First-principles data

| Compound | Symmetry | System | Theory | Remark | Result |
|---|---|---|---|---|---|
| cubic BAs | F-43m | S on As's site, charge +1, no free-carrier scattering, 1e20 defects/cm³ | PBEsol (partly with r2SCAN force constants) + T-matrix and Boltzmann transport | the same calculation in r2SCAN missed its lab check on dopants that give free carriers | mean phonon-defect scattering rate from the mass change alone (1.5 THz) 0.078 ns⁻¹; mean phonon-defect scattering rate from the mass change alone (2 THz) 0.25 ns⁻¹; mean phonon-defect scattering rate from the mass change alone (3 THz) 1.3 ns⁻¹; mean phonon-defect scattering rate from the mass change alone (4 THz) 5.7 ns⁻¹; mean phonon-defect scattering rate from the mass change alone (6 THz) 39 ns⁻¹; mean phonon-defect scattering rate from the mass change alone (8 THz) 44 ns⁻¹ |
| free-standing (110) slab of tetragonal (P42/nmc) HfO2 with 4 cation layers | - | indices w.r.t. 3.6×3.6×5.2 Å cell, O swapped for 2 F on both sides, 2× per side per 26 Å² | r2SCAN+rVV10 | not checked against measurements | energy of the crystal that it was cut from relative to the bulk monoclinic (P21/c) phase 127.8 meV per cation |
| one N atom replacing one O atom in a-Ga2O3 | - | 3-fold O site, pre-defect bonds to Ga of 1.90/1.90/1.98 Å | DD-PBE0 | a learned potential made the glass; not checked against measurements, and a related check on crystals missed; a single hole may be bound too weakly; one site in one model | transition level below conduction band (+1/0) 2.84 eV; transition level below conduction band (0/-1) 2.09 eV; transition level above valence band (+1/0) 2.13 eV; transition level above valence band (0/-1) 2.88 eV |
| a regular Zn-O bond near the interface of amorphous HfO2 on amorphous InGa3Zn2O8 | - | 0.3 Å into the amorphous HfO2 from interface 1, total charge 0, reaction: Zn-O + H2O → Zn-OH + H-O | hybrid DFT (HSE06) | one path at one site in one model; an end point may not be fully relaxed; not checked against measurements | energy of the initial state relative to the neutral site alone and H2O in the gas 0.05 eV; energy of the transition state relative to the neutral site alone and H2O in the gas 1.18 eV |
| additional O atom in a-Ru50Ta50 | - | one cell, deepest site, neighbors: Ta (2.04 Å), Ta (2.10 Å), Ta (2.11 Å), Ta (2.13 Å), ZPE excluded | RPBE on rescaled r2SCAN geometries | not checked against measurements; a learned potential made the glass | solution energy at the most stable site (per atom, from triplet O2 gas) -2.83 eV |
| ScAl7N8 | Cm, #8 | Mo on the Sc site, ordered alloy, elemental reference states for all atomic chemical potentials | rev-vdW-DF2 with HSE06 band edges | not checked against measurements | formation energy with Fermi level in mid gap 4.37 eV; most stable charge with Fermi level in mid gap 1 e |
| GaN | - | Si on the Ga site adjacent to a N monovacancy, net spin moment: 0 μB for charge +2, 1 μB for charge +1 | r2SCAN + one-dimensional multiphonon theory with HSE06 coupling | the pair isn't bound at some charges; other routes probably dominate; such values missed their lab check badly, and real capture can be far faster | direct multiphonon capture cross-section at 300 K (hole capture at charge +1) 3.1e-22 cm² |
| adsorbed HBr on rutile TiO2(110) after fluorination to 5.2 terminal plus 5.2 bridging F per nm² | - | molecularly adsorbed at 0.87 per nm² | r2SCAN+rVV10 | not checked against measurements; depends on the slab's thickness; the surface is metastable, as it has a lower form | adsorption energy (negative if bound) -0.22 eV |
| the reaction CoCl2* + H* → CoCl* + HCl* on Al/Co-terminated CoAl(110) | - | - | RPBE//rev-vdW-DF2 | this method puts whole depositions too far uphill; the program warned about an electronic state | reaction energy (each species adsorbed separately) 0.82 eV |
| non-crystalline SiO2 with 4.1 surface OH groups per square nanometer | - | diethylzinc adsorbed on a full inhibitor layer of (dimethylamino)trimethylsilane (bound by SiMe3(NMe2) + H* → SiC3H9* + C2H7N; 2.8 per nm²), less one molecule per cell,, in-plane cell area 1.45 nm² | rev-vdW-DF2//r2SCAN+rVV10 | not checked against measurements; one patch of a glass that a learned potential made; the slab has a lower form | molecular adsorption energy (negative if bound) -0.62 eV |
| isolated system of one neutral chlorine atom and one neutral cadmium atom | - | lowest-energy electronic solution found | scalar-relativistic r2SCAN | - | highest occupied orbital energy (0.7 Å apart) -3.48 eV; highest occupied orbital energy (0.8 Å apart) -3.41 eV; highest occupied orbital energy (0.9 Å apart) -3.58 eV; highest occupied orbital energy (1 Å apart) -3.70 eV; highest occupied orbital energy (1.1 Å apart) -3.81 eV; highest occupied orbital energy (1.2 Å apart) -3.94 eV |
| loss of one Cl atom from adsorbed CH3Cl to the surface, forming CH3* and Cl*, on Al-terminated CuAl2(001) (θ phase) | - | - | harmonic transition-state theory on rev-vdW-DF2 | this method missed its lab check on barriers | log10 of the forward rate constant in s⁻¹ (200 °C) 8.9; log10 of the forward rate constant in s⁻¹ (300 °C) 9.7; log10 of the forward rate constant in s⁻¹ (400 °C) 10.2; log10 of the backward rate constant in s⁻¹ (300 °C, per site at unit coverages) -7.7; log10 of the reaction probability per collision from the gas (300 °C) -2.2 |
| dissociative electron capture by gaseous WO2 to give WO⁻ and atomic oxygen | - | - | r2SCAN-D4//ωB97X-D3(BJ) | not checked against measurements | thermochemical threshold energy at 0 K 6.16 eV |
| the gas-phase reaction Al(CH3CH(CH2)CH3)2(N(CH3)2) → Al(CH3CH(CH2)CH2)(CH3CH(CH2)CH3) + HN(CH3)2 | - | - | transition-state theory on r2SCAN-D4//PBE0-D3(BJ) with Lindemann falloff | the same calculation in ωB97M-V missed its lab check on main-group rates; the saddle lies below the separated products | log10 of the rate constant in s⁻¹ (300 °C, in 100 Pa of N2) -1.4 |
| gas-phase ion-pair formation e⁻ + dmap → (CH3)2NCH2CHCH3⁺ (rearranged) + O⁻ + e⁻ | - | parent molecule: 1-dimethylamino-2-propoxyl radical | B2GP-PLYP-D3(BJ)//ωB97X-D3(BJ) | not checked against measurements | thermochemical threshold energy at 0 K 7.20 eV |
| InGaZnO4 (amorphous) | - | O atom (bonded to 1 In and 2 Ga; 2.30 Å from the defect) at an O vacancy holding two H (charge 0; as two H on metals; the missing O was bonded to 3 In and 1 Ga; nearest metals Ga at 1.7 Å, In at 2.1 Å, In at 2.3 Å, In at 2.6 Å and Zn at 3.4 Å) | DFT (r2SCAN) | such values missed their lab check; a learned potential made the glass | quadrupole coupling C_Q of ¹⁷O 6.26 MHz; field-gradient asymmetry η 0.15 |
| near-interface N_O after H addition in a stack of amorphous Al2O3 on (001)-oriented bixbyite In2O3 | - | located in bixbyite-type In2O3 at a distance of 2.5 Å from interface 1 | DFT (r2SCAN) | one site in one model; the passivant doesn't stay bonded at the defect; its depth differs with its charge; this method missed its lab check | O-H bond length (charge state +1) 0.978 Å; harmonic O-H stretch wavenumber (charge state +1) 3496 cm-1; anharmonic O-H stretch wavenumber (charge state +1) 3250 cm-1; harmonic O-D stretch wavenumber (charge state +1) 2545 cm-1; anharmonic O-D stretch wavenumber (charge state +1) 2415 cm-1 |
| surface reaction Ta(CH3)* + H* → Ta* + CH4* on the Si-terminated TaSi2(10-12) surface | - | - | r2SCAN+rVV10//rev-vdW-DF2 | this method puts whole depositions too far uphill | reaction energy (each species adsorbed separately) 0.84 eV |
| polar orthorhombic (Pca21) ZrO2 with Mg on 3.12% of the cation sites and compensating vacancies on 1.56% of the O sites | - | (111) film with ε_xx = ε_yy = 0% in the film plane, one quasirandom Zr31MgO63 supercell, monodomain, index 1 for the long axis, index 3 for the polarization direction relative to fluorite | r2SCAN+rVV10 | not checked against measurements | piezoelectric constant e33 -1.50 C/m²; piezoelectric constant e31 -1.53 C/m²; piezoelectric constant e32 -1.83 C/m²; piezoelectric constant e15 -0.25 C/m²; piezoelectric constant e24 0.71 C/m² |
| an adatom of W on the S face on free-standing monolayer WSSe (Janus 2H) | - | - | r2SCAN+rVV10+SOC | the same atoms are lower as another defect; such values missed their lab check | transition level above valence band (+1/0) 0.19 eV; transition level below conduction band (+1/0) 1.39 eV; transition level relative to the vacuum level (+1/0) -5.24 eV; transition level above valence band (0/-1) 1.41 eV; transition level below conduction band (0/-1) 0.17 eV; transition level relative to the vacuum level (0/-1) -4.02 eV |
| t-phase Hf0.5Zr0.5O2 (P42/nmc) with 6.25% Lu (cation-site basis) and 1.56% compensating O vacancies (O-site basis) | - | epitaxially strained to the (111) plane of the polar phase at -2% biaxial strain, in its own lowest-energy orientation, single Hf15Zr15Lu2O63 SQS | DFT-PBEsol | not checked against measurements; the tetragonal cell is distorted, and is tetragonal only on average | shortest edge of the pseudocubic cell 5.071 Å; middle edge of the pseudocubic cell 5.072 Å; longest edge of the pseudocubic cell 5.179 Å |
| bare m-ZrO2(-111) surface | - | Cl atom (bonded to 2 Zr of the surface) of reacted Si2Cl6 (split into Cl4Si2 (on O and Zr) and 2 × Cl (on Zr)), surface coverage 0.75 nm⁻² | r2SCAN ΔSCF on r2SCAN+rVV10 geometries | not checked against measurements; other products may be lower | core-level Cl 2p3/2 binding-energy shift (relative to Cl bonded to Si in gaseous Si2Cl6) -3.20 eV; initial-state part of the Cl 2p3/2 shift (relative to Cl bonded to Si in gaseous Si2Cl6) -1.66 eV; final-state (screening) part of the Cl 2p3/2 shift (relative to Cl bonded to Si in gaseous Si2Cl6) -1.54 eV |
| RuSi | Pm-3m, #221 | unsupported (100) film with a thickness of 1.9 nm, made, 13-layer slab, Si-terminated on both sides | DFT (r2SCAN) | not checked against measurements | excess energy over the bulk crystal (0 K, surplus atoms referred to diamond Si) 0.189 eV/atom; excess energy per nominal surface area (0 K, surplus atoms referred to diamond Si) 2.32 J/m² |
| gas-phase dissociation Sn(iPr)(NMe2)⁻ → Sn(iPr)⁻ + NMe2 | - | - | ωB97M-V//ωB97X-D3(BJ) | not checked against measurements | dissociation energy at 0 K 2.30 eV |